Within strained cells' stresses (r²SCAN+rVV10), AgCd2AlSe4 (space group I-42m) is found to have a longitudinal elastic modulus (AMSET input) of 78 GPa. Within r²SCAN, Mn2CoAl (space group Fm-3m) is found to have a volume of 12.9 Å³/atom. AuScS2 (space group R-3m) (wavelength: 700, thickness: 2000, diameter: 50, bias: 3, gap: HSE06, bands: semilocal) was studied in a photodiode's simulation (drift-diffusion, with HSE06's gap and AMSET on r²SCAN's bands), where its quantum efficiency at a wavelength of 700 nm equals 0.00 % and its bandwidth-efficiency product equals 0.00 GHz. FeCo4Al (space group C2/m) was studied in r²SCAN, where its ratio of the second-largest to the largest principal plasma energy equals 0.93, its α_sol (flat surface) equals 36 %, its plasmonic quality factor −ε_1/ε_2 at 1064 nm equals 0.83, its reflectance R at λ = 1064 nm equals 74 % and its polarization-dependent reflectance difference (1064 nm) equals 12 points. Within HSE06 with spin-orbit coupling, Tl3S2 (space group Pm) is found to have a HSE06+SOC band gap indirectness (E_dir − E_g) of 0.48 eV, a valley splitting at the valence band maximum (HSE06) of 0.000 meV and a Rashba contribution to the spin texture at the conduction band edge (HSE06) of 85 %. Within strained cells' stresses (r²SCAN+rVV10), CdInSbTe (space group R3m) is found to have a longitudinal elastic modulus (AMSET input) of 69 GPa. Within r²SCAN+rVV10, the (5 1 0) surface of AgZnInTe3 (space group C2221) is found to have a surface energy per unit area of 0.47 J m-2. rock-salt lanthanum monotelluride was studied in r²SCAN+rVV10, where its shear modulus μ equals 24 GPa and its Young's modulus E equals 64 GPa. Within r²SCAN, from the optical spectrum, TiNb3N4 (space group Pm-3m) is found to have an intraband plasma frequency of 9.75 eV. Within HSE, spinel cadmium thioaluminate (space group Fd-3m) is found to have a computed band-gap energy of 3.54 eV. Experiment gives CdAl2S4 (tetragonal, I-4) a band gap of 4.2 eV (approximate). The (2 0 1) surface of BaNi2F6 (space group Pnma) was studied in r²SCAN+U, where its surface energy per unit area equals 0.57 J m-2. Si2TeS2 (space group Cc) was studied in HSE06, on the structure from r²SCAN+rVV10, where its electronic contribution to the relative permittivity at the HSE06 level equals 5.69.